At the r²SCAN ΔSCF on r²SCAN+rVV10 geometries level, a surface Co atom (bonded to 9 Co, and to Br of the adsorbate; 0.1 Å above the adsorbate-free surface's top heavy atom; one of 3 alike) beside reacted HBr (split into Br (on Co) and H (on Co)) on bare Co(0001) (coverage 1.19 per nm²) (remark: its calibration, in a metal, may not carry over; other products may be lower; about the mean of a spin-split line) shows a core-level Co 2p3/2 binding energy (from the Fermi level, calibrated to one measured line) of 778.27 eV.
At the PBEsol ΔSCF on r²SCAN+rVV10 geometries level, a surface Co atom (bonded to 7 Si, and to Sn of the adsorbate; 0.3 Å below the adsorbate-free surface's top heavy atom) beside intact adsorbed Sn(NMe2)4 on bare CoSi2(111), ending in a Si-Co-Si trilayer (coverage 0.91 per nm²) (remark: its lab check passed, but had no case like this; partly dissociated, with a bond stretched by over 18%; its calibration, in a metal, may not carry over; at best metastable, as a reacted form is lower) shows a core-level Co 2p3/2 binding energy (from the Fermi level, calibrated to one measured line) of 778.51 eV.